Computed values

r²SCAN+rVV10 with HSE06 band edges run on P-4m2 InGaSb2(100) [zincblende (110)] on Fm-3m PbTe(100) finished: valence band offset Ev(InGaSb2) − Ev(PbTe) = 0.799 eV, conduction band offset Ec(InGaSb2) − Ec(PbTe) = 0.527 eV
r²SCAN+rVV10 with HSE06 band edges run on hexagonal MoS2(0001)/AlSb(111)B heterostructure finished: valence band offset Ev(MoS2) − Ev(AlSb) = -0.847 eV, conduction band offset Ec(MoS2) − Ec(AlSb) = -0.955 eV
r²SCAN+rVV10 with HSE06 band edges run on Fm-3m PbTe(110) on P42/nmc ZrO2(100), fit 2 finished: valence band offset Ev(PbTe) − Ev(ZrO2) = 3.32 eV, conduction band offset Ec(PbTe) − Ec(ZrO2) = -1.99 eV
r²SCAN+rVV10 with HSE06 band edges run on BaSiF6(10-10)/monoclinic BiVO4(010) heterostructure finished: valence band offset Ev(BaSiF6) − Ev(BiVO4) = -2.80 eV, conduction band offset Ec(BaSiF6) − Ec(BiVO4) = 4.38 eV
r²SCAN+rVV10 with HSE06 band edges run on Na2O(110)/CaMoO4(001) heterostructure, lattice match 3 finished: valence band offset Ev(Na2O) − Ev(CaMoO4) = 2.32 eV, conduction band offset Ec(Na2O) − Ec(CaMoO4) = 1.09 eV
r²SCAN+rVV10 with HSE06 band edges run on Ba3As14(010)/BaMgF4(010) heterostructure finished: valence band offset Ev(Ba3As14) − Ev(BaMgF4) = 6.17 eV, conduction band offset Ec(Ba3As14) − Ec(BaMgF4) = -1.54 eV
r²SCAN+rVV10 with HSE06 band edges run on Cmcm DyCl3(021) on Fm-3m CeO2(111) (remark: 4f levels left out) finished: valence band offset Ev(DyCl3) − Ev(CeO2) = 0.0491 eV, conduction band offset Ec(DyCl3) − Ec(CeO2) = 1.36 eV
r²SCAN+rVV10 with HSE06 band edges run on TeO2(110)/SrZnF4(112) heterostructure finished: valence band offset Ev(TeO2) − Ev(SrZnF4) = 3.02 eV, conduction band offset Ec(TeO2) − Ec(SrZnF4) = -0.513 eV